Within r²SCAN+rVV10, RaAuAmSe3 (#63) is found to have a states at Fermi level with spin-orbit coupling of 0.65 per eV per atom.